| compound | space group | system | theory | remark | result |
|---|---|---|---|---|---|
| a shorted capacitor of polar (Pca21) Hf0.5Zr0.5O2 (001) between Mo(110) electrodes | - | 8 cation planes thick, ordered alloy, bcc Mo strained to fit the film, abrupt single-domain model, polarization counted from cubic fluorite, with Sr in place of all the outermost cations and 1 O removed for each outermost cation at its top interface, polarized toward the top interface, at the interface that the polarization points toward | r2SCAN+rVV10 | not checked against measurements; the film became distorted at an interface; the film reconstructed here | distance from the film's outermost cations to the electrode's first plane 3.28 Å; buckling of the electrode's first plane 0.08 Å; Bader charge of the nearer half of the electrode -2.84 e/nm² |
| wurtzite AlN | P63mc | Pd on Al's site, charge +1, spin 1, about C3v symmetry, nucleus: N with 4 Al at 1.87 to 1.90 Å, 4.79 Å from the atom with the most spin, mean of 6 alike | DD-PBE0 on HSE06 geometries | - | isotropic ¹⁴N hyperfine coupling a 1.12 MHz; axial ¹⁴N hyperfine coupling b (A∥ = a + 2b) 0.60 MHz; quadrupole coupling eQVzz/h of ¹⁴N -0.07 MHz; net spin on the atom (in its Voronoi cell) 0.020 electrons |
| SiO2(101) (α-cristobalite, 4.9 single silanols/nm²) | - | reaction O-Ta(NMe2)2(OH)2* + H2O → O-Ta(NMe2)(OH)3* + HNMe2 (co-reactant's ligand exchange; following O-H* + Ta(NMe2)5 → O-Ta(NMe2)4* + HNMe2 and then O-Ta(NMe2)4* + H2O → O-Ta(NMe2)3(OH)* + HNMe2 and then O-Ta(NMe2)3(OH)* + H2O → O-Ta(NMe2)2(OH)2* + HNMe2; the grafted Ta is bonded to one O and one OH of the surface), cell area 1.63 nm² | HSE06-D3(BJ)//r2SCAN+rVV10 | r2SCAN+rVV10 missed its lab check on barriers | activation barrier (from the adsorbed state) 0.44 eV; transition-state energy (relative to the separated reactants) -0.31 eV; reverse barrier (from the adsorbed products) 1.07 eV; overall barrier (largest rise from any state to a later one, desorption included) 1.31 eV |
| 4H-SiC | - | Fe on the Si site (Fe_Si), 4H polytype, hexagonal silicon site, q = +2, 2 unpaired spins, without phonon-carrier scattering, defect density 1e20 cm⁻³, orientation-averaged | r2SCAN + T-matrix and Boltzmann transport | this method missed its lab check on dopants that give free carriers; the defect's scattering is probably a little low; leaves out scattering by the defect's spin or reorientation | reduction of the lattice thermal conductivity at 300 K 46 %; added thermal resistivity at 300 K 2.0 m K/kW |
| bixbyite Y2O3 | - | Zr–F defect pair (Zr_Y–F_O), -1 charge state, spin-1/2, at the Y site with 6 O neighbors at an average distance of 2.28 Å, near-C1 symmetry | HSE | - | net spin on all the F atoms 0.00 electrons; net spin on all the O atoms 0.37 electrons; net spin on all the Y atoms 0.62 electrons; net spin on all the Zr atoms 0.00 electrons |
| amorphous multicomponent oxide with In, Ga and Zn cations in a mole ratio of 2:3:1 | - | O atom (bonded to 2 In and 1 Ga; 2.68 Å from the defect) at an O vacancy holding two H (charge 0; as two H on metals; the missing O was bonded to 2 In and 2 Ga; nearest metals Ga at 2.2 Å, In at 2.3 Å, In at 2.4 Å, Ga at 2.5 Å and In at 3.4 Å) | r²SCAN | such values missed their lab check; a learned potential made the glass | quadrupole coupling C_Q of ¹⁷O 5.58 MHz; field-gradient asymmetry η 0.20 |
| dissociation of adsorbed HI into adsorbed H and I on Mo(110) with 1.8 preadsorbed CH2CHCHCH2 per nm² | - | supercell area of 1.12 nm² | optB88-vdW//rev-vdW-DF2 | the same calculation in rev-vdW-DF2 missed its lab check on clean surfaces' barriers; the layer has a lower arrangement that the search missed; the clean surface was searched harder than the layer; the saddle is mainly another motion than the bond's breaking; the clean surface's value is doubtful | energy of the transition state less that on the clean surface, both relative to the gas 0.14 eV |
| Ge4Se3S | P-1 | interstitial Si, an ordered alloy | DD-RSH-CAM | a charge may not be stable; a lower state may be missing; a further charge may be stable; this method missed its lab check | highest stable charge 4 e |
| hafnium oxide (HfO2) | Pca21, no. 29 | vacancy–Si defect pair (V_O–Si_Hf), -3 charge state, spin-1/2, at the O site with 3 Hf neighbors at an average distance of 2.10 Å, near-C1 symmetry | HSE | the electron may be partly the host's own | net spin on all the Hf atoms 0.48 electrons; net spin on all the O atoms 0.25 electrons; net spin on all the Si atoms 0.27 electrons |
| wurtzite ZnO | P63mc, no. 186 | vacancy–S defect pair (V_Zn–S_O), charge 0, Cs symmetry, local vibrational mode: the 2nd highest of 4 found about its light atoms, mostly of atoms other than the defect's S, in a phonon gap | r²SCAN | its lab check passed, but had no case like this | harmonic wavenumber 368 cm-1; harmonic wavenumber (³⁴S in place of ³²S at the defect's S) 367 cm-1; harmonic wavenumber (¹⁸O in place of ¹⁶O at an O 1.75 Å from the defect's S) 354 cm-1 |
| hydroxylated α-Al2O3(0001), with 15.3 bridging OH per nm² | - | surface O atom (bonded to 2 Al, and to Sb of the adsorbate; accepting an H bond from O; level with the adsorbate-free surface's top heavy atom) beside the adsorbed product of the step O-H* + SbCl3 → O-SbCl2* + HCl, coverage 0.73 per nm² | r2SCAN ΔSCF on r2SCAN+rVV10 geometries | its lab check passed, but had no case like this; the product may have lower forms | initial-state part of the O 1s shift (relative to the substrate's own line) 0.53 eV |
| a-In-Zn-O (cation ratio In:Zn = 1:2) | - | Zn atom (bonded to 4 O; to 5 O without the defect; 2.11 Å from the defect) at an O vacancy with one H 2.5 Å away (charge -1; as H on metal; the missing O was bonded to 1 In and 3 Zn; the metals nearest to the vacant site are In at 1.6 Å, Zn at 1.8 Å, Zn at 1.8 Å, Zn at 2.1 Å and In at 3.4 Å) | LAK on r2SCAN geometries | such values missed their lab check; a learned potential made the glass; it may ionize in a larger cell; metals trap two of the electrons, and in HSE06 such forms are almost never as stable as charge +1 | quadrupole coupling C_Q of ⁶⁷Zn -9.7 MHz |
| cubic GaP | - | Hg on the Ga site (Hg_Ga), charge 0, spin 1/2, about Cs symmetry, nucleus: P with 4 Ga at 2.36 Å, 7.84 Å from the atom with the most spin, mean of 2 alike | DD-PBE0 on HSE06 geometries | probably depends on the cell's size; sensitive to the k-mesh | net spin on the atom (in its Voronoi cell) 0.021 electrons |
| a-Ga-Zn-O (cation ratio Ga:Zn = 1:1) | - | Zn atom (bonded to 4 O; 3.68 Å from the defect) at an O vacancy (charge +2; the missing O was bonded to 2 Ga and 1 Zn; nearest metals Ga at 1.8 Å, Zn at 2.5 Å, Ga at 2.6 Å, Ga at 2.7 Å and Ga at 3.4 Å) | r²SCAN | not checked against measurements; a learned potential made the glass; includes a lasting rearrangement of the glass; without the cell's charged background, about 0.2 eV higher per unit of positive charge; with the core hole its sign may differ | initial-state Zn 1s binding-energy shift (relative to its element's mean in the defect-free film) -0.12 eV; initial-state Zn 1s binding-energy shift (relative to the same atom without the defect) 0.16 eV |
| gaseous Mg(SiMe3)Cl | - | name: chloro(trimethylsilyl)magnesium | binary-encounter-Bethe (BEB) theory on G0W0 levels//ωB97X-D3(BJ) | this method missed its lab check | peak total electron-impact ionization cross section 20.1 Å² |
| CoSi | P213 | free-standing 0.76 nm thick (111) film, 12 atomic layers, unlike faces with the top one Co-terminated and cut 0.71 Å above the next Si layer, with 3 O atoms/nm² adsorbed in an ordered layer on the top face, 300 K, current along [10-1], by projection on atomic spheres | r²SCAN | magnetic here, unlike the bulk, perhaps spuriously; functionals differ widely on its moments; very sensitive to the Fermi level | share of the ballistic conductance (on the adsorbed O) 1.1 %; share of the ballistic conductance (layer 1 from the top, Co) 9.2 %; share of the ballistic conductance (layer 2 from the top, Si) 2.2 %; share of the ballistic conductance (layer 3 from the top, Co) 15.2 %; share of the ballistic conductance (layer 4 from the top, Si) 0.9 %; share of the ballistic conductance (layer 5 from the top, Co) 5.3 % |
| (100)-oriented silicon (2×1 surface, 1 NH2 + 1 H on each dimer, all NH2 on one side of the dimer row) | - | etch step (*Si)2(*SiH)Si(NH2) + HBr(g) → (*Si)2(*SiH)SiBr + NH3(g) (HBr replacing NH2), cell area 1.18 nm² | r2SCAN+rVV10 | a proton is already shared or passed in the adsorbed state | zero-point correction to the adsorption energy before reaction 0.2 eV |
| diffusion of the pair of substitutional Ti and a vacancy on Al sites in bulk CsCl-type RhAl | - | - | RPBE | not checked against measurements | migration barrier 2.62 eV |
| free-standing (010) slab of polar orthorhombic (Pca21) ZrO2 with 6 cation layers | - | polar axis: c, adsorbed HF: 2 per face, cell area: 27 Å² | r2SCAN+rVV10 | not checked against measurements | mean bond length of F bound to 1 cation (at the surface) 1.94 Å; mean Bader charge of F bound to 1 cation (at the surface) -0.71 e; mean bond length of O bound to 4 cations (at the surface) 2.18 Å; mean Bader charge of O bound to 4 cations (at the surface) -1.35 e; mean bond length of OH bound to 2 cations (at the surface) 2.17 Å; mean Bader charge of OH bound to 2 cations (at the surface) -0.67 e |
| solid Co(phen)(acac)2 | - | molecular crystal, space group Pbcn, 4 formula units per primitive cell | rev-vdW-DF2 | this method missed its lab check on differences between like compounds; this functional's sublimation energies depend on the pseudopotentials | static sublimation energy (no vibrations) 173.5 kJ/mol; sublimation enthalpy at 298 K (estimated as the static energy minus 2RT) 168.6 kJ/mol; energy to separate the crystal into unrelaxed molecules 197.4 kJ/mol; energy change of a free molecule on relaxing from its shape in the crystal -23.9 kJ/mol |
| SiCl2CH3* dissociation to SiClCH3* and Cl* on NiSi(010) with mixed Ni/Si termination (indexed with b < a < c) | - | - | RPBE//rev-vdW-DF2 | - | activation barrier from the adsorbed reactant 0.39 eV |
| bare (010) β-Ga2O3 | - | surface Ga atom (bonded to 4 O; 0.1 Å below the adsorbate-free surface's top heavy atom; one of 2 alike) beside reacted SiHMe3 (split into C3H9Si (on O) and H (on Ga)), at a coverage of 0.73/nm² | r2SCAN ΔSCF on r2SCAN+rVV10 geometries | its lab check passed, but had no case like this; the surface is metastable, as it has a lower form; other products may be lower | core-level Ga 2p3/2 binding-energy shift (relative to the substrate's own line) 0.07 eV; initial-state part of the Ga 2p3/2 shift (relative to the substrate's own line) 0.02 eV; final-state (screening) part of the Ga 2p3/2 shift (relative to the substrate's own line) 0.05 eV |
| a-Ga-Zn-O (cation ratio Ga:Zn = 5:1) | - | O atom (bonded to 2 Ga and 2 Zn at 1.88 to 2.09 Å), undefected host, quenched structure no. 3 | LAK on r2SCAN geometries | such values missed their lab check; a learned potential made the glass | quadrupole coupling C_Q of ¹⁷O 1.88 MHz |
| saddle point for B migration into the Rh(110) surface | - | between the most favorable on-surface site and the most favorable site in the first 2.15 Å below the surface, 1.6 B atoms/nm² | rev-vdW-DF2 | - | largest displacement of a host atom 0.92 Å; strain energy of the host lattice 1.24 eV |
| CH2CH(CH2)N(ads) on NiAl(100) with Al termination | - | - | rev-vdW-DF2 | - | shortest bond from adsorbate C to surface Al 2.01 Å; shortest bond from adsorbate N to surface Al 1.86 Å; longest C-H bond length within the adsorbate 1.11 Å; C-C bond length within the adsorbate 1.53 Å; C-N bond length within the adsorbate 1.48 Å |
| O monovacancy near the interface of ZnO(11-20) capped with amorphous Al2O3 | - | 5.5 Å from interface 1 on the ZnO side, site with 4 Zn neighbors | r²SCAN | one site in one model; the same calculation in HSE06 missed its lab check | effective correlation energy U (charge +1) -0.55 eV |
| Al4Sb3As | P-43m, no. 215 | W on the Al site (W_Al), ordered alloy, chemical potentials referenced to the elemental phases | HSE | a hybrid suits this metal reservoir poorly; not checked against measurements | formation energy with Fermi level in mid gap 4.04 eV; most stable charge with Fermi level in mid gap 0.00 e; formation energy with Fermi level at valence band top (charge +1) 3.40 eV; formation energy with Fermi level at valence band top (charge 0) 4.04 eV |
| InGaZnO4 in the amorphous state | - | O atom (bonded to 1 In, 1 Ga and 1 Zn; 2.32 Å from the defect) at an O vacancy holding one H (charge -1; as H on metal; the missing O was bonded to 1 In, 1 Ga and 1 Zn; nearest metals Zn at 1.7 Å, In at 1.9 Å, Ga at 2.3 Å, Ga at 2.6 Å and Ga at 3.1 Å) | LAK on r2SCAN geometries | such values missed their lab check; a learned potential made the glass; it may ionize in a larger cell; metals trap two of the electrons, and in HSE06 such forms are almost never as stable as charge +1 | quadrupole coupling C_Q of ¹⁷O 5.18 MHz |
| interstitial O near the interface of SiO2 on 4H-SiC(1-100) | - | 0.0 Å into the 4H-SiC from interface 2, bonded to 2 Si at charge +1, bonded to 2 Si at charge -2 | r²SCAN | one site in one model; its rebonding leaves an atom further out short of a bond; the defect moves or rebonds away from this site; its depth differs with its charge; the same calculation in HSE06 missed its lab check | effective correlation energy U (charge -1) -1.31 eV |
| W(110)-(2×1)-O (0.5 ML, threefold hollow sites) after adsorption of 3.5 F atoms/nm² | - | removal of one surface atom as WOF4(g), 1.13 nm² supercell | rev-vdW-DF2//r2SCAN+rVV10 | not checked against measurements; an upper bound | removal energy (at the easiest site found, with any ligands taken from the surface) 6.21 eV |
| cubic BP | - | W on the B site (W_B), neutral charge state, 1 unpaired electron, defect concentration 1 × 10²⁰ cm⁻³, T = 300 K, RTA | HSE06 (partly with r2SCAN force constants) + T-matrix and Boltzmann transport | the same calculation in r2SCAN missed its lab check; leaves out scattering by the defect's spin or reorientation; rough, as its electronic state depends on the k-points; the force constants are rough | phonon frequency (below which 50% of the heat is carried) 6.4 THz; phonon mean free path (below which 50% of the heat is carried) 63 nm |
| Ta | P42/mnm, no. 136 | interstitial H diffusion, near-isotropic, value for the fastest direction, excluding tunneling, 1 bar H2 atmosphere, hypothetical dilute solution without compound formation | PBEsol + harmonic transition-state theory on rescaled r2SCAN geometries and vibrations | the same calculation in r2SCAN missed its lab check on activation energies; beyond the dilute limit, so only a formal value | log10 of the permeability in atoms/(m s) (100 °C) 21.3; log10 of the permeability in atoms/(m s) (400 °C) 20.2; log10 of the permeability in atoms/(m s) (800 °C) 19.6 |